{"formula": "amorphous form of InGaZnO₄", "case": "Ga atom (bonded to 4 O; 3.19 Å from the defect) at an O vacancy holding one H (charge +1; as H on metal; the missing O was bonded to 1 In, 1 Ga and 1 Zn; nearest metals Ga at 2.0 Å, In at 2.3 Å, Zn at 2.5 Å, Ga at 2.8 Å and Ga at 3.2 Å)", "xc": "DFT (r2SCAN)", "remark": "such values missed their lab check; a learned potential made the glass", "quadrupole coupling C_Q of ⁷¹Ga [MHz]": -19.4, "field-gradient asymmetry η": 0.68}
{"formula": "monoclinic ordered Hf₀.₅Zr₀.₅O₂", "sg": "Pc", "case": "missing zirconium atom, total magnetization (μB): 1 for q = -1, 0 for q = -2", "xc": "DFT (r2SCAN)", "mass-weighted displacement ΔQ between the charge states (-1/-2) [amu^½ Å]": 2.70, "largest displacement of an atom between the charge states (-1/-2) [Å]": 0.25}
{"formula": "otherwise H-covered Si(110)", "case": "reaction Si3H8(g) → Si2H5* + SiH3* (dissociative adsorption) at two top atoms that surface each other across a trough (bare Si and bare Si), 1.25 nm² cell", "xc": "RPBE//r2SCAN+rVV10", "remark": "r2SCAN+rVV10 missed its lab check on barriers", "activation barrier (from the adsorbed state) [eV]": 0.45, "transition-state energy (relative to the separated reactants) [eV]": 0.83, "reverse barrier [eV]": 2.31, "overall barrier (largest rise from any state to a later one) [eV]": 0.83}
{"formula": "clean copper (111) surface", "case": "reaction BuCN → C5H8N* + H* (by C-H scission; BuCN = pentanenitrile), 0.88 nm² surface unit cell, gas-phase pressure of 10 Pa", "xc": "transition-state theory on optB88-vdW//r2SCAN+rVV10", "remark": "r2SCAN+rVV10 missed its lab check on sticking probabilities; assumes that the H is carried off", "log10 of the net rate per site in s⁻¹, ignoring competing reactions (150 °C)": -4.2, "log10 of the net rate per site in s⁻¹, ignoring competing reactions (250 °C)": -3.4, "log10 of the net rate per site in s⁻¹, ignoring competing reactions (350 °C)": -2.7, "log10 of the net rate per site in s⁻¹, ignoring competing reactions (450 °C)": -2.3}
{"formula": "surface dissociation step CH₃CHCH* + * → CH₂CHCH* + H* on Al/Co-terminated CoAl(110)", "xc": "harmonic transition-state theory on rev-vdW-DF2", "remark": "this method missed its lab check on barriers", "log10 of the forward rate constant in s⁻¹ (200 °C)": 4.0, "log10 of the forward rate constant in s⁻¹ (300 °C)": 5.5, "log10 of the forward rate constant in s⁻¹ (400 °C)": 6.5, "log10 of the backward rate constant in s⁻¹ (300 °C, per site at unit coverages)": 3.8}
{"formula": "cubic C", "sg": "Fd3̄m", "case": "NV center (N_C–V_C), charge -2, spin 1/2, about Cs symmetry, nucleus: C with 4 C at 1.53 to 1.55 Å, 2.45 Å from the atom with the most spin, mean of 2 alike, the lower in isotropic coupling's size of 2 such", "xc": "hybrid DFT (HSE06)", "isotropic ¹³C hyperfine coupling a [MHz]": 21.0, "axial ¹³C hyperfine coupling b (A∥ = a + 2b) [MHz]": 2.56, "net spin on the atom (in its Voronoi cell) [electrons]": 0.020, "net s spin on the atom (in its PAW sphere) [electrons]": 0.003, "net p spin on the atom (in its PAW sphere) [electrons]": 0.013}
{"formula": "amorphous Ta₂O₅ network", "case": "one N2 molecule, most favorable site in one cell, center to nearest glass atom 2.29 Å before insertion, shortest contact after insertion 2.47 Å for N–O, no thermal motion", "xc": "r2SCAN+rVV10", "remark": "a learned potential made the glass", "Bader charge of the molecule [e]": -0.04, "bond length in the molecule [Å]": 1.110, "largest displacement of an atom of the glass [Å]": 0.27, "strain energy of the glass [eV]": 0.26}
{"formula": "isomerization of the cyclic adsorbate cyclo[CCHCHCHCH]* to ring-opened CHCHCHCHC* on Ir(111)", "xc": "r2SCAN+rVV10//rev-vdW-DF2", "remark": "not checked against measurements", "reaction energy (each species adsorbed separately) [eV]": -0.87}
{"formula": "the aqueous cleavage of the Sn-O bond of Sn(OH)3-OSn(OH)3 (a cluster model of SnO2) by NH2OH (by its O)", "case": "3 further explicit waters, etchant at 1 mol/L, a path on which the metal first binds the new group", "xc": "r2SCAN-D4/SMD//B3LYP-D4", "remark": "this method missed its lab check; includes the metal's uptake of water; the metal may hold too few waters; forms with a further bridge, which can be much lower, were left out", "Gibbs energy of the reactant complex relative to the separated reactants (25 °C) [kJ/mol]": -100.0, "Gibbs energy of the first transition state relative to the separated reactants (Sn-O forms, 25 °C) [kJ/mol]": -65.1, "Gibbs energy of the first intermediate relative to the separated reactants (with the bond whole and a new group other than water on the metal, 25 °C) [kJ/mol]": -80.1, "Gibbs energy of the second transition state relative to the separated reactants (2 H transfers, 25 °C) [kJ/mol]": -85.0, "Gibbs energy of the second intermediate relative to the separated reactants (with the bond whole and a new group other than water on the metal, 25 °C) [kJ/mol]": -110.4, "Gibbs energy of the third transition state relative to the separated reactants (2 H transfers, 25 °C) [kJ/mol]": -68.2}
{"formula": "gas-phase reaction BiEt3 → BiEt2 + Et", "xc": "r2SCAN-D4//PBE0-D3(BJ)", "remark": "not checked against measurements", "bond dissociation enthalpy at 298 K [kJ/mol]": 177.6}
{"formula": "triclinic ordered GeSe₀.₇₅S₀.₂₅", "sg": "P1̄", "case": "carbon substituting for germanium, ordered alloy, Wyckoff site 2i with 3 Se neighbors at an average distance of 2.55 Å, chemical potentials of the pure elements", "xc": "hybrid DFT (HSE06)", "remark": "not checked against measurements", "formation energy with Fermi level in mid gap [eV]": 4.16, "most stable charge with Fermi level in mid gap [e]": 0.00, "formation energy with Fermi level at valence band top (charge +2) [eV]": 3.34, "formation energy with Fermi level at valence band top (charge +1) [eV]": 3.49, "formation energy with Fermi level at valence band top (charge 0) [eV]": 4.16}
{"formula": "aq. reaction producing CH₄ + SiF(OH)(CH₃)₂ from Si(OH)(CH₃)₃ + HF", "case": "1 M undissociated species in pure water, implicit solvent only", "xc": "ωB97M-V/SMD//B3LYP-D4", "remark": "checked against only a few measurements; the continuum hydrates HF too weakly", "Gibbs energy of reaction at 25 °C [kJ/mol]": -148.8, "electronic energy of reaction [kJ/mol]": -147.9}
{"formula": "polar orthorhombic (Pca21) ZrO2", "case": "(001) film at -2% biaxial strain, uniform polarization reversal through the tetragonal structure", "xc": "RPA@r2SCAN on r2SCAN+rVV10 geometries", "remark": "not checked against measurements", "switching barrier [meV per formula unit]": 47.1}
{"formula": "quartz (SiO₂)", "sg": "P3₂21", "case": "arsenic-hydrogen pair (As_Si–Hᵢ), charge +1, spin 1/2, about C1 symmetry, nucleus: O with 2 Si at 1.60 to 1.61 Å, 4.13 Å from the atom with the most spin", "xc": "hybrid DFT (HSE06)", "remark": "this charge is never the stable one", "principal ¹⁷O hyperfine value (smallest in size) [MHz]": -2.62, "principal ¹⁷O hyperfine value (middle in size) [MHz]": -2.71, "principal ¹⁷O hyperfine value (largest in size) [MHz]": -9.71, "core-polarization part of the isotropic ¹⁷O hyperfine coupling [MHz]": 1.77}
{"formula": "gaseous SnMe2F2⁻", "case": "doublet, anion of: difluorodimethyltin", "xc": "ωB97X-D3(BJ)", "zero-point energy [eV]": 2.009}
{"formula": "oxygen vacancy near the a-Al₂O₃/a-InGaZn₄O₇ interface", "case": "2.6 Å into the amorphous InGaZn4O7 from interface 2, total charge 0, reaction: the O vacancy + H2 → 2 H on its cations", "xc": "HISS", "remark": "one path at one site in one model; not checked against measurements", "reverse barrier [eV]": 1.55}
{"formula": "the reaction 3 Mo(C6H6)2(g) + 6 SiH2I2(g) → Mo3Si(s) + 6 C6H6(g) + SiI4(g) + 4 SiI2(g) + 6 H2(g)", "xc": "optB88-vdW//rev-vdW-DF2", "remark": "this method missed its lab check, putting depositions too far uphill", "electronic reaction energy [eV]": -1.02, "reaction free energy with each gas at 1 bar (200 °C) [eV]": -6.54, "reaction free energy with each gas at 1 bar (300 °C) [eV]": -7.62, "reaction free energy with each gas at 1 bar (400 °C) [eV]": -8.71}
{"formula": "monoclinic HfO₂", "case": "magnesium substituting for hafnium, total magnetization (μB): 1 for q = +1, 0 for q = 0", "xc": "DD-r2SCAN", "remark": "the same atoms are lower as another defect; such values missed their lab check", "effective phonon energy (charge +1, along the +1/0 configuration coordinate) [meV]": 33, "relaxation energy (charge 0, from the geometry of charge +1) [eV]": 1.57, "Huang Rhys factor (charge 0, from the geometry of charge +1)": 37, "effective phonon energy (charge 0, along the +1/0 configuration coordinate) [meV]": 38, "emission width at 0 K (electron capture at charge +1) [eV]": 0.62}
{"formula": "oxygen vacancy near the a-HfO₂/a-In₃GaZn₂O₈ interface", "case": "at a depth of 4.4 Å in amorphous HfO₂ from interface 1, 3-fold coordinated by Hf, EF = E_VBM of a-In₃GaZn₂O₈, relative to molecular O₂", "xc": "HISS", "remark": "one site in one model; the defect moves or rebonds away from this site; not converged with the cell's size; a lower structure may be missing; not checked against measurements", "formation energy (charge +2) [eV]": -2.80}
{"formula": "clean tungsten (110) surface", "case": "reaction C4H12NSi* + H2O → C4H13NSi + OH* at a full inhibitor layer of bis(dimethylamino)dimethylsilane (bound by SiMe2(NMe2)2 → SiC4H12N* + C2H6N*; 1.3 per nm²), 1.48 nm² surface unit cell, gas-phase pressure of 10 Pa", "xc": "transition-state theory on r2SCAN+rVV10", "remark": "this method missed its lab check on layers' densities and losses; the products lie above the transition state; with estimated vibrations", "log10 of the prefactor of the reaction from the adsorbed state in s⁻¹ (250 °C)": 12.6, "log10 of the rate constant of the reaction from the adsorbed state in s⁻¹ (250 °C)": 11.4}
{"formula": "Mo(110) with a terrace I density of 3.6 per nm²", "case": "etch step *MoI2 + *I → MoI3(g) (the Mo is an adatom, and takes I from the terrace), cell area 1.12 nm²", "xc": "RPBE//r2SCAN+rVV10", "remark": "not checked against measurements; another form of the site takes a further ligand with no barrier; the open-shell product is less sure", "reaction energy (to the separated products) [eV]": 4.27}
{"formula": "scission of chain-like *C6 into *CCCCC and *C on the (211) facet of Rh", "case": "chain-C6: a chain of bare carbon atoms", "xc": "harmonic transition-state theory on RPBE//rev-vdW-DF2", "log10 of the forward rate constant in s⁻¹ (200 °C)": 1.5, "log10 of the forward rate constant in s⁻¹ (300 °C)": 3.5, "log10 of the forward rate constant in s⁻¹ (400 °C)": 5.0, "log10 of the backward rate constant in s⁻¹ (300 °C, per site at unit coverages)": 1.3}
{"formula": "the reaction NbBr3* → NbBr2* + Br* on Si-terminated NbSi2(10-12)", "xc": "harmonic transition-state theory on rev-vdW-DF2", "remark": "this method missed its lab check on barriers; the surface itself rearranges", "log10 of the forward rate constant in s⁻¹ (200 °C)": 9.0, "log10 of the forward rate constant in s⁻¹ (300 °C)": 9.7, "log10 of the forward rate constant in s⁻¹ (400 °C)": 10.2, "log10 of the backward rate constant in s⁻¹ (300 °C, per site at unit coverages)": 8.6}
{"formula": "BN", "sg": "P63/mmc", "case": "cleavage on the (0001) plane, layered hexagonal structure", "xc": "r2SCAN+rVV10", "remark": "this method missed its lab check; leaves out plastic flow and lattice trapping", "Griffith mode-I fracture toughness [MPa m^0.5]": 0.11}